Computed values

barium hexafluoroantimonate (BaSb2F12) in P-1, #2; GW (G0W0@r2SCAN); calculated E_gap: 9.89 eV
NaAc(CN2)2 in I422; r2SCAN; average Bader charge of Na: 0.88 e; average Bader charge of Ac: 2.28 e; average Bader charge of C: 1.70 e; average Bader charge of N: -1.64 e
NaSrBi in P-62m; r2SCAN+rVV10; average Bader charge of Na: 0.77 e; average Bader charge of Sr: 1.37 e; average Bader charge of Bi: -2.13 e
Mn2SnS6 (manganese tin sulfide) in C2/m, #12; r2SCAN+rVV10; 46 component of the elastic stiffness tensor in Voigt notation: 16.5 GPa